Computed values

According to vdW-DF2, Sn₂CAs₄ [Aea2] has a DOS within ~0.4 eV of E_F of 0.261 states/eV per atom. At the LDA (VWN) level, EuTi₂Ir₂ [I4/mmm] (on the lattice of CaTi2Ir2) shows a total magnetic moment per atom of 1.42 μ_B/atom.